{"formula": "ZB GaN containing 12.5% calcium and 12.5% titanium (cation basis)", "case": "relaxed lattice parameters and positions (zero stress), one Ga36Ca6Ti6N48 SQS, no configurational averaging", "xc": "HSE06 on r2SCAN+rVV10 geometries", "remark": "not checked against measurements", "highest filled level relative to the wurtzite phase's (aligned at the anions) [eV]": -0.15, "lowest empty level relative to the wurtzite phase's (aligned at the anions) [eV]": 0.09}
{"formula": "InGaZnO4", "sg": "P2/m", "case": "Mg on Zn's site next to interstitial H, Ga and Zn ordered in rows, charge +1, C1 symmetry, local vibrational mode: the 3rd highest of 3, a bend or wag of H across its bond to O", "xc": "RPBE at r2SCAN's lattice", "remark": "may lie within the host's longitudinal optical band", "harmonic wavenumber [cm-1]": 697}